Calculated properties

We ran r²SCAN+rVV10 shifted to the HSE06 gap on C21H21OP [R3] and found that its n⊥c (λ = 589 nm) is 1.80 and its index of refraction along c at a wavelength of 589 nm is 1.82. When CaAlF5 [P21/c] is calculated with HSE06, the computed bandgap energy is 9.64 eV. We ran r²SCAN+rVV10 on the 119Sn Mössbauer spectrum of Ba3SnP3 [Pnma] and found that its Sn IS vs. CaSnO3 or SnO2 is 2.07 mm/s, its Sn Mössbauer ΔEQ is 0.85 mm/s, its main component Vzz of the EFG tensor at Sn is -9.98 ×10²¹ V/m² and its EFG asymmetry (Sn) is 0.37. When C8H8Cl2O4S [P-1] is calculated with r²SCAN+rVV10 shifted to the HSE06 gap, the zero-frequency electronic refractive index is 1.71, the high-frequency dielectric constant ε∞ is 2.92, the real part of the complex refractive index at 589 nm is 1.73, the static electronic birefringence is 0.094, the birefringence Δn at 589 nm is 0.101 and the Abbe's number is 44. When the 99Ru Mössbauer spectrum of Ru2HfAl [P4/mmm] is calculated with r2SCAN, the ruthenium isomer shift referenced to metallic ruthenium is -0.29 mm/s, the quadrupolar coupling constant at the Ru nucleus is -0.44 mm/s, the main component Vzz of the EFG tensor at Ru is -5.68 ×10²¹ V/m² and the EFG asymmetry (Ru) is 0.02. When TlSrScCl6 [P-31c] is calculated with r²SCAN+rVV10, the m* of holes parallel to the (001) plane is 0.86 mₑ and the hole effective mass along the c axis is 0.94 mₑ. We ran r2SCAN on PtGaSn [F-43m] and found that its bulk modulus B is 118 GPa. We ran r2SCAN on ScHfNb2C4 [R3m] and found that its absorption cross section per particle volume (C_abs/V) for a small sphere immersed in water, 400 to 700 nm is 13 μm²/μm³ and its absorption cross section per particle volume (C_abs/V) for a small sphere immersed in water, 700 to 1350 nm is 7.2 μm²/μm³. When K2TiAt6 [Fm-3m] is calculated with r²SCAN+rVV10, the mean atomic volume is 42.5 Å3/atom. When PaTcSiH2 [Cmcm] is calculated with r2SCAN, the L* is 78, the color coordinate a* is 1, the b* is 10 and the C* is 10. We ran r2SCAN on HfZr5In3 [P63/mcm] (remark: metallic, and in good metals electrons carry most of the heat) and found that its Pugh's ratio B/G is 2.05, its longitudinal sound velocity is 4.63 km s⁻¹, its vt is 2.52 km s⁻¹, its average speed of sound is 2.81 km s⁻¹, its T_Debye is 297 K and its minimum lattice thermal conductivity is 0.68 W/m-K. When NaGaUCl6 [P-31c] is calculated with r²SCAN+U, the 3p orbital population per Cl atom (occupied states) is 5.4 and the DOS-weighted average of E − E_VBM over occupied Cl 3p states is -2.65 eV.